Simulation summary

Within PBEsol ΔSCF on r2SCAN+rVV10 geometries, a C atom (bonded to 2 H, N and C; one of 4 alike) of intact adsorbed SiH2(NEt2)2 on clean (111) surface of iridium (coverage 0.63 per nm²) (remark: its lab check passed, but had no case like this; at best metastable, as a reacted form is lower) is found to have a core-level C 1s binding energy (from the Fermi level, calibrated to one measured line) of 284.90 eV.

Within ωB97X-D3(BJ), gaseous Ga(NH2)(NHtBu)2 (name: amidobis(tert-butylamido)gallium) is found to have a zero-point energy of 8.250 eV.

Within r2SCAN+rVV10, a freestanding (110)-oriented cubic Fm-3m ZrO2 thin film with a thickness of 8 cation layers (with 3 H2O taken up on each face per 36 Å² cell) (remark: not checked against measurements; the film left that phase as it relaxed, and what it became depends on the search; some molecules are loosely bound and turn easily; sensitive to the arrangement of H) is found to have a mean bond length in cation layer 7 (counted from the face with the higher vacuum level) of 2.132 Å and a mean bond length in cation layer 8 (counted from the face with the higher vacuum level) of 2.136 Å.

A loss peak (mostly the scissor of NH2 bonded to Ga) in the infrared difference spectrum (after less before, reacting groups only, field normal to the surface, 20 cm-1 line width) of the step N-H* + HfCl4 → N-HfCl3* + HCl on (10-10) surface of GaN with one NH2 group bonded to each outermost gallium and one hydrogen atom to each outermost nitrogen (1.0 nm² cell) was studied in r2SCAN+rVV10 (remark: not checked against measurements; the product may have lower forms), where its infrared intensity lost (per cell, as that of one line of the same height) equals 37 km/mol.

Within r2SCAN meta-GGA, In replacing Ti in RuTi [Pm-3m] (remark: not checked against measurements) is found to have a solution energy (against bulk In and bulk Ti) of 1.27 eV.

P replacing Si complexed with the H interstitial in zircon-type ZrSiO4 (charge -2, atom: O with 1 P at 1.81 Å and 2 Zr at 2.05 Å, 1.8 Å from the defect) was studied in HSE06 ΔSCF on r2SCAN geometries (remark: such values missed their lab check), where its core-level O 1s binding-energy shift (relative to the perfect crystal) equals -1.72 eV.

Within transition-state theory on r2SCAN+rVV10, the reaction SiH2Cl2(g) → SiH2Cl* + Cl* (dissociative adsorption; SiH2Cl goes to the In adatom and Cl to the In rest atom) at an adatom and the nearest rest atom (bare In and bare In) on clean InN(0001)-2×2 with In adatoms (1.30 nm² cell) (remark: this method missed its lab check on barriers; a lower path may exist; the path was followed in a higher electronic state) is found to have a log10 of the rate of crossing the barrier in s⁻¹ (from the gas at 1 Torr, per free site, 400 °C) of 1.5, a log10 of the rate of crossing the barrier in s⁻¹ (from the gas at 1 Torr, per free site, 550 °C) of 1.5, a log10 of the rate of crossing the barrier in s⁻¹ (from the gas at 1 Torr, per free site, 700 °C) of 1.6, a log10 of the rate constant of crossing the barrier in s⁻¹ (from the adsorbed state, 400 °C) of 8.4, a log10 of the rate constant of crossing the barrier in s⁻¹ (from the adsorbed state, 550 °C) of 9.1 and a log10 of the rate constant of crossing the barrier in s⁻¹ (from the adsorbed state, 700 °C) of 9.6.

Within r2SCAN meta-GGA, interstitial H in amorphous In-W-Zn oxide (In:W:Zn = 3:1:2) (155-atom sample no. 4, Fermi level at the conduction band minimum, against ½H2) (remark: a learned potential made the glass; not checked against measurements; includes a lasting rearrangement of the glass) is found to have a formation energy at the most stable site (charge -1, as a hydroxyl beside two trapped electrons) of -0.18 eV.

Within HSE06 on r2SCAN geometries, an O atom (bonded to 1 Ga and 3 Zn; 3.16 Å from the defect) at an O vacancy holding one H (charge +1; as H on metal; the missing O was bonded to 3 In and 1 Zn; nearest metals Zn at 1.9 Å, In at 2.1 Å, In at 2.2 Å, In at 2.8 Å and Zn at 3.0 Å) in a-InGaZnO (In:Ga:Zn = 5:1:3) (remark: such values missed their lab check; a learned potential made the glass) is found to have a quadrupole coupling C_Q of ¹⁷O of 1.90 MHz.

Within PBEsol ΔSCF on r2SCAN geometries, vanadium (V, which isn't a vacancy) on Si's site in 4H-SiC [P63mc] (4H polytype, charge +1, on the Si site with 4 C at 1.89 to 1.90 Å, atom: C with 1 V at 1.91 Å and 3 Si at 1.91 Å, 1.9 Å from the defect) (remark: such values missed their lab check) is found to have a core-level C 1s binding-energy shift (relative to the same site in the perfect crystal) of 0.45 eV and a core-level C 1s binding-energy shift (relative to the mean over C's sites in the perfect crystal) of 0.43 eV.

Within rev-vdW-DF2, CN/RuAl(110), Al/Ru-terminated surface (1.01 nm² cell) (remark: not checked against measurements; at best metastable in rev-vdW-DF2; a forced packing, past saturation) is found to have a mean formation energy per adsorbate (13.8 per nm², against CH4(g), NH3(g) and H2(g)) of 3.33 eV.

The band of the Si-O stretch of OH bonded to Si (mixed with the motion of the slab's own bonds; bend of OH bonded to Si; the lower in wavenumber of 2 such; one mode per cell) at the reacting site before the step Zn-O-H* + Hf(NMe2)4 → Zn-O-Hf(NMe2)3* + HNMe2 (earlier: ZnMe2 binds at O-H and loses Me as CH4, then H2O replaces the grafted group's Me with OH, releasing CH4) on hydroxylated α-cristobalite SiO2(101) (single silanols, 4.9 OH/nm²) (1.6 nm² cell) was studied in r2SCAN+rVV10 (remark: not checked against measurements), where its infrared intensity (per cell, field normal to the surface) equals 80 km/mol.

Within LAK on r2SCAN geometries, a Ga atom (bonded to 4 O; 2.91 Å from the defect) at interstitial H (charge +1; as a hydroxyl; nearest metals Ga at 2.2 Å, Zn at 2.4 Å, Zn at 2.6 Å, Ga at 2.9 Å and In at 2.9 Å) in amorphous In-Ga-Zn oxide (In:Ga:Zn = 2:1:3) (remark: such values missed their lab check; a learned potential made the glass) is found to have a quadrupole coupling C_Q of ⁷¹Ga of 16.0 MHz.

Within rev-vdW-DF2, HCl adsorbed on the O-precovered (7.2 nm⁻²), Si-terminated (112) surface of tetragonal WSi2 (1.24 nm² cell) (remark: this method missed its lab check on clean surfaces; the surface itself rearranges; the layer rearranges into a lower form than its reference; the layer has a lower arrangement that the search missed; the search may have missed a lower arrangement of the layer; may include a further rebuilding of the surface) is found to have an adsorption energy (negative if bound) of -0.20 eV and a change in adsorption energy from the clean surface (positive if weaker) of 0.07 eV.

lanthanum-doped tetragonal ZrO2 (space group P42/nmc) with La on 6.25% of its cation sites and compensating vacancies on 1.56% of its O sites (clamped to the polar phase's (001) plane at 0% biaxial strain, in its own lowest orientation, one quasi-random Zr30La2O63 cell) was studied in HSE06 on r2SCAN+rVV10 geometries (remark: the same calculation in r2SCAN+rVV10 missed its lab check), where its energy relative to the polar Pca21 film equals 8.9 meV per formula unit.

Within CCSD(T)//ωB97X-D3(BJ), the gas-phase dissociative electron attachment e⁻ + ReOF4 → ReOF3⁻ + F (remark: not checked against measurements; some of this molecule's thresholds have a large triples correction) is found to have a thermochemical threshold energy at 0 K of 1.57 eV.

Within DFT-LDA, perovskite-type SrZrO3 co-doped on the Zr sublattice with 1 Al and 1 Nb per 8 formula units (lowest arrangement found, stress-free, space group P-1, pseudocubic axes a ≤ b ≤ c, single domain at 0 K and fixed strain) (remark: the same calculation in r2SCAN+rVV10 missed its lab check) is found to have a mean static permittivity of 48.3, a static permittivity along a of 44.7, a static permittivity along b of 51.0 and a static permittivity along c of 49.3.

Within B3LYP-D4/C-PCM, the aqueous cleavage of the Al-N bond of Al(OH)2(H2O)-NHAl(OH)2(H2O) (a cluster model of AlN) by HBr (3 further explicit waters, etchant at 1 mol/L, its parts already together, a path on which the metal first binds the new group) (remark: this method missed its lab check; the metal has fewer neighbors than in many solids, so may react far more easily than its film; the metal may hold too few waters; ωB97M-V's barriers on metals are below measured ones; forms with a further bridge, which can be much lower, were left out) is found to have a Gibbs energy rise at 25 °C (between the two points that set ωB97M-V's barrier) of 75.8 kJ/mol.

Within DFT (PBEsol), an adsorbed Zr monomer at a type-B step (triangular microfacet) on Pd(111) (remark: the adatom is metastable, as it's lower once it enters or rearranges the surface; the program warned about an electronic state) is found to have a distance to the nearest Pd atom (at the step's foot) of 2.49 Å, a Bader charge (at the step's foot) of 1.51 e and a magnitude of its Hirshfeld spin moment (at the step's foot) of 0.00 μB.

Within HSE06 hybrid DFT, the Ag interstitial in Aurivillius-phase strontium bismuth tantalum oxide [Cmc21] (remark: a further charge may be stable; a lower state may be missing; this method missed its lab check) is found to have a highest stable charge of 3 e and a lowest stable charge of 0.00 e.

Within RPBE, cobalt metal [P63/mmc] (in shear on (11-20) along [0001], other stresses relaxed) (remark: past the first instability in PBEsol) is found to have a true shear stress (at 12.2% shear strain) of 8.48 GPa, a true shear stress (at 14% shear strain) of 8.91 GPa, a true shear stress (at 15% shear strain) of 8.98 GPa, a true shear stress (at 15.8% shear strain) of 8.93 GPa, a true shear stress (at 16.6% shear strain) of 8.73 GPa and a true shear stress (at 17.5% shear strain) of 8.39 GPa.

Within harmonic transition-state theory on RPBE//rev-vdW-DF2, the bond-breaking step HCOOH* → HCOO* + H* on chlorine-precovered rhodium (211), 5.6 Cl nm⁻² (1.07 nm² cell) (remark: any barrier to entering the layer is left out) is found to have a log10 of the reaction probability per collision from the gas (300 °C, if the layer doesn't block it) of -11.5.

Within HSE06 hybrid DFT, a S substitutional complexed with the F interstitial in diamond cubic elemental silicon (charge 0, spin 1/2, about Cs symmetry, nucleus: Si with 4 Si at 2.36 to 2.37 Å, 8.06 Å from the atom with the most spin) (remark: probably depends on the cell's size; sensitive to the k-mesh; the isotropic part lacks core polarization) is found to have a principal ²⁹Si hyperfine value (smallest in size) of -19.5 MHz, a principal ²⁹Si hyperfine value (middle in size) of -19.6 MHz and a principal ²⁹Si hyperfine value (largest in size) of -20.4 MHz.

monolayer PbGeSSe in the SnS structure (Ge, S above, Pb, Se below) (in a form that is relaxed from a start with the two planes slid opposite ways, and the metals close together between the chalcogens, on the polar form's lattice) was studied in DFT (PBEsol) (remark: not checked against measurements), where its energy relative to the polar form equals 192.57 meV per 4-atom cell.

Within r2SCAN meta-GGA, wurtzite AlN co-doped with Sr (25% of cation sites) and Ge (25% of cation sites) (stress-free, one quasi-random Al24Sr12Ge12N48 cell) is found to have a static permittivity perpendicular to c (at fixed strain) of 11.06 and a static permittivity along c (at fixed strain) of 13.23.

gaseous Ru(allyl)I(CO)3 (name: (allyl)tricarbonyliodoruthenium) was studied in binary-encounter-Bethe (BEB) theory on G0W0 levels//ωB97X-D3(BJ) (remark: not checked against measurements), where its electron-impact ionization rate coefficient (Maxwellian electrons, kT = 2 eV) equals 1.4e-15 m³/s, its electron-impact ionization rate coefficient (Maxwellian electrons, kT = 3 eV) equals 8.8e-15 m³/s, its electron-impact ionization rate coefficient (Maxwellian electrons, kT = 5 eV) equals 4.7e-14 m³/s and its electron-impact ionization rate coefficient (Maxwellian electrons, kT = 10 eV) equals 2.1e-13 m³/s.

Within HSE06 hybrid DFT, Ag replacing Zn complexed with N replacing O in B4 zinc monoxide (in its lowest form at each charge) (remark: not checked against measurements) is found to have a lowest principal value of the elastic dipole (positive if it expands the crystal) (charge 0) of 5.3 eV, a middle principal value of the elastic dipole (positive if it expands the crystal) (charge 0) of 7.1 eV and a highest principal value of the elastic dipole (positive if it expands the crystal) (charge 0) of 8.7 eV.

Pb replacing Cd in ordered Mg0.75Cd0.25Te [P-43m] (an ordered alloy) was studied in DD-RSH-CAM, where its distance from the Pb atom to its nearest neighbour, Te (charge +2) equals 2.87 Å, its displacement of the Pb atom from the lattice site (charge +2) equals 0.00 Å, its distance from the Pb atom to its nearest neighbour, Te (charge +1) equals 2.99 Å, its displacement of the Pb atom from the lattice site (charge +1) equals 0.01 Å, its distance from the Pb atom to its nearest neighbour, Te (charge 0) equals 3.07 Å and its displacement of the Pb atom from the lattice site (charge 0) equals 0.01 Å.

Within PBE0-D3(BJ)//ωB97X-D3(BJ), the gas-phase proton-transfer reaction SiH2I2 + CH3C(O)OH → SiHI2OC(CH3)(O) + H2 (remark: the same calculation in ωB97M-V missed its lab check on activation energies) is found to have an activation enthalpy at 298 K (from separated reactants, singlet path) of 59.3 kJ/mol.

adsorbed SOCl2 on a bare monoclinic HfO2 (-111) surface (coverage 0.76 per nm², reacted: split into SOCl (on Hf and O) and Cl (on Hf), 1 S-Cl bond opened) was studied in rev-vdW-DF2//r2SCAN+rVV10 (remark: not checked against measurements; other products may be lower), where its reactive adsorption energy from the gas (negative if exothermic) equals -2.69 eV.

Within r2SCAN+rVV10, the etch step *AsH2 + *AsH → *As + AsH3(g) (AsH3 forming from AsH2 and a neighbouring AsH; once the site has reacted with 3 HBr) on bare GaAs(110) (1.35 nm² cell) (remark: its k-points omit Γ, so the gap may be too wide; the product's form varies between like surfaces) is found to have a theoretical gap of the thin slab with its surface states (after the step, with any gaseous product gone) of 1.60 eV.

Within HISS, interstitial F in amorphous InGaZnO4 (at a site where it rests at charge -1 as a fluoride ion, with F bonded to Zn at 2.01 Å, Zn at 2.10 Å, In at 2.27 Å, Fermi level at the conduction band minimum, against ½F2) (remark: a learned potential made the glass; not checked against measurements; one site in one model; includes a lasting rearrangement of the glass) is found to have a formation energy (charge -1) of -3.75 eV.